DFT results

PET-OMAD-S (machine-learned potential) predicts that MgTiIrIn (space group F-43m) has a bulk modulus of 144 GPa. PET-OMat-S (machine-learned potential) gives WIr4Al3 (space group P4/mmm) a bulk modulus of 252 GPa. SOGGA gives divanadium hydride (V2H) (space group C222) a bulk modulus of 204 GPa. Experimentally, VH0.5 (alloy) has a bulk modulus of 193.5 GPa (298 K, DAC XRD compression). PET-OMAD-S (machine-learned potential) predicts that WNb2Al (space group P4/mmm) has a bulk modulus of 173 GPa. PBEsol gives Ga7AlAs7Bi (space group R3m) a bulk modulus of 64 GPa. r2SCAN+rVV10 predicts that In2SnCl2Br2 (space group C2/m) has a bulk modulus of 20 GPa. PBEsol gives MgZn7S4Se4 (space group P3m1) a bulk modulus of 68 GPa. PBEsol predicts that LaYSbSe (space group P2/m) has a bulk modulus of 69 GPa. rVV10 predicts that SnTi2Te6 (space group C2/m) has a bulk modulus of 30 GPa. PBEsol gives Ti2HfSb (space group P4/mmm) a bulk modulus of 121 GPa. MACE-MPA-0 (machine-learned potential) predicts that La3Y3Zn3AlTl2 (space group Imm2) has a bulk modulus of 52 GPa. PET-OMAD-S (machine-learned potential) gives zinc indium selenide (ZnIn2Se4) (space group P-42m) a bulk modulus of 38 GPa. PET-OMat-S (machine-learned potential) gives Mg3ZnSi2 (space group Pn-3m) a bulk modulus of 58 GPa. MACE-MPA-0 (machine-learned potential) predicts that CsCd2BO3BrCl (space group R3) has a bulk modulus of 19 GPa. PBEsol gives RbCsMgBrCl3 (space group I4mm) a bulk modulus of 19 GPa. PBEsol gives Zn4Ag3 (space group I4/mmm) a bulk modulus of 110 GPa. HSE06+D3(BJ) predicts that VReS3Te (space group P3m1) has a bulk modulus of 78 GPa. PBEsol gives Ba2HgO3 (space group R-3m) a bulk modulus of 62 GPa. PET-OMAD-S (machine-learned potential) predicts that Be3Hg2ZnS6 (space group P3m1) has a bulk modulus of 73 GPa. HSE06 predicts that AlFeO3 (space group Amm2) (remark: not the ground state; doubtful) has a bulk modulus of 170 GPa. PET-OMAD-S (machine-learned potential) predicts that CaCu2Al3 (space group P6/mmm) has a bulk modulus of 80 GPa. HSE06 gives HfScCoNi (space group Amm2) a bulk modulus of 135 GPa. r2SCAN predicts that Sc4YN5 (space group I4/m) has a bulk modulus of 199 GPa. PBEsol gives PtAg5 (space group P-6m2) a bulk modulus of 141 GPa.